Calculated properties

We ran transition-state theory on optB88-vdW//r2SCAN+rVV10 on the reaction O-H* + Ru(EtCp)2 → O-Ru(EtCp)* + EtCpH (Ru(EtCp)2 = bis(ethylcyclopentadienyl)ruthenium) at a full inhibitor layer of benzoic acid (bound by PhCOOH + OH* → C7H5O2* + H2O; 3.4 per nm²) on amorphous SiO2 surface bearing 4.1 OH groups per nm² (A = 1.45 nm², P = 10 Pa) (remark: not checked against measurements; from a constrained structure, not a true saddle; one patch of a glass that a learned potential made; the final products' energy is unknown; the slab has a lower form; with estimated vibrations) and found that its common logarithm of the net per-site reaction rate in s⁻¹ at 150 °C, competition from other reactions ignored is -72.4, its common logarithm of the net per-site reaction rate in s⁻¹ at 250 °C, competition from other reactions ignored is -59.2 and its common logarithm of the net per-site reaction rate in s⁻¹ at 350 °C, competition from other reactions ignored is -50.2. We ran optB88-vdW//r2SCAN+rVV10 on the reaction [C6H15O3Si]* + HfCp2Me2 → Me* + [C6H15O3Si]Hf(C5H5)2Me* (HfCp2Me2 = bis(cyclopentadienyl)dimethylhafnium) at a full inhibitor layer of trimethoxy(propyl)silane (bound by Si(nPr)(OMe)3 → SiC6H15O3* + ½ H2; 1.9 per nm²), less one molecule per cell, on bare (0001) face of ruthenium (A = 1.57 nm² per cell) (remark: not checked against measurements) and found that its ΔE, separated reactants → adsorbed products is -0.50 eV. We ran transition-state theory on r2SCAN+rVV10 on the reaction Hf(NMe2)4 → HfC8H24N4(H)* (in which the surface's O-H bond parts, with what it took from the surface in brackets; Hf(NMe2)4 = tetrakis(dimethylamido)hafnium) at a full inhibitor layer of dichlorodimethylsilane (bound by SiMe2Cl2 + H* → SiC2H6Cl* + HCl; 3.3 per nm²) on amorphous HfO2 surface bearing 6.7 OH groups per nm² (A = 1.19 nm², P = 10 Pa) (remark: not checked against measurements; one patch of a glass that a learned potential made; the product can fall back, so it assumes a further step that takes 1 s; with estimated vibrations) and found that its common logarithm of the net per-site reaction rate in s⁻¹ at 150 °C, competition from other reactions ignored is -17.8, its common logarithm of the net per-site reaction rate in s⁻¹ at 250 °C, competition from other reactions ignored is -18.4 and its common logarithm of the net per-site reaction rate in s⁻¹ at 350 °C, competition from other reactions ignored is -18.8. We ran optB88-vdW//r2SCAN+rVV10 on (dimethylamino)dimethyl(3,3,3-trifluoropropyl)silane adsorbed on TiN (100), bare (A = 1.16 nm² per cell) (remark: not checked against measurements) and found that its adsorption energy for molecular (undissociated) adsorption, negative if favorable is -1.37 eV.